pristine Ru(0001), surface Ru atom (bonded to H and 9 Ru, and to Ge of the adsorbate; 0.1 Å above the adsorbate-free surface's top heavy atom; one of 3 alike) beside reacted GeH4 (split into GeH (on Ru) and 3 × H (on Ru)), coverage = 0.99/nm2
functional: r²SCAN+rVV10
remark: other products may be lower
Ru-H bond distance: 1.80 angstrom
shortest Ru-Ru bond distance: 2.62 angstrom
largest bonded Ru–Ru distance: 2.79 angstrom
Ru–Ge bond length to the adsorbate: 2.43 angstrom